DFT results

With PET-MAD-S 1.6 (machine-learned potential), we obtain for rhombohedral Hg₃ZnS₃Te (R3m) a C44 of 16.69 GPa, a Voigt-Reuss-Hill Poisson ratio ν_VRH of 0.347, a polycrystalline longitudinal sound velocity of 3.248 km/s, a shear sound speed (polycrystalline) of 1.570 km/s and a θD^el of 176.2 K.
With PET-OMAD-S (machine-learned potential), we obtain for Mg6ZnS2Se5 (R3m) a C44 of 12.67 GPa, a Voigt-Reuss-Hill Poisson ratio ν_VRH of 0.363, a polycrystalline longitudinal sound velocity of 4.667 km/s, a shear sound speed (polycrystalline) of 2.163 km/s and a θD^el of 249.7 K.
With DFT (PBEsol), we obtain for cubic Ba₂Sb (Fm-3m) a C44 of 6.29 GPa, a Drude ħω_p (rms average over x, y and z) of 2.483 eV, a direction-averaged resistivity scaling figure of merit (ρ0λ) of 29.27 10⁻¹⁶ Ω m², a Voigt-Reuss-Hill Poisson ratio ν_VRH of 0.353, a polycrystalline longitudinal sound velocity of 2.787 km/s and a shear sound speed (polycrystalline) of 1.328 km/s.
With PET-OMat-S (machine-learned potential), we obtain for rhombohedral CdHg₂ZnTe₄ (R3m) a C44 of 13.54 GPa, a Voigt-Reuss-Hill Poisson ratio ν_VRH of 0.310, a polycrystalline longitudinal sound velocity of 2.921 km/s, a shear sound speed (polycrystalline) of 1.531 km/s and a θD^el of 156.0 K.
Calculations on tetragonal CaAg₂GaS₄ (I-42m) with MACE-MPA-0 (machine-learned potential) yield a C44 of 12.96 GPa, a Voigt-Reuss-Hill Poisson ratio ν_VRH of 0.338, a polycrystalline longitudinal sound velocity of 4.212 km/s, a shear sound speed (polycrystalline) of 2.082 km/s and a θD^el of 251.1 K.
With PET-OMat-S (machine-learned potential), we obtain for tetragonal La₂ScCu (P4mm) a C44 of 24.76 GPa, a Voigt-Reuss-Hill Poisson ratio ν_VRH of 0.266, a polycrystalline longitudinal sound velocity of 3.316 km/s, a shear sound speed (polycrystalline) of 1.873 km/s and a θD^el of 207.6 K.
Calculations on tetragonal Ti₃PtCo₂ (P4/mmm) with PET-OMat-S (machine-learned potential) yield a C44 of 54.70 GPa, a Voigt-Reuss-Hill Poisson ratio ν_VRH of 0.363, a polycrystalline longitudinal sound velocity of 5.144 km/s, a shear sound speed (polycrystalline) of 2.388 km/s and a θD^el of 332.6 K.
Calculations on Pb2CdSn2S5 (R-3m) with PET-MAD-S 1.6 (machine-learned potential) yield a C44 of 24.72 GPa, a Voigt-Reuss-Hill Poisson ratio ν_VRH of 0.358, a polycrystalline longitudinal sound velocity of 3.663 km/s, a shear sound speed (polycrystalline) of 1.721 km/s and a θD^el of 198.4 K.